formula; functional; remark; thermochemical threshold energy at 0 K [eV]
the gas-phase dissociative electron attachment e⁻ + Ir(SiH3)(CO)3 → Ir(CO)3 + SiH3⁻; r²SCAN-D4//ωB97X-D3(BJ); not checked against measurements; 1.68
gas-phase dissociative electron attachment e⁻ + SiEt2Cl2 → SiEtCl2 + C2H5⁻; B2GP-PLYP-D3(BJ)//ωB97X-D3(BJ); not checked against measurements; 4.07
BF⁺ + OH + 2e⁻ channel in electron ionization of gas-phase BF(OH); B2GP-PLYP-D3(BJ)//ωB97X-D3(BJ); not checked against measurements; 14.98
gas-phase ion-pair formation e⁻ + SiMe(NEt2) → SiMe⁻ + NEt2⁺ (rearranged) + e⁻; PBE0-D3(BJ)//ωB97X-D3(BJ); not checked against measurements; 8.08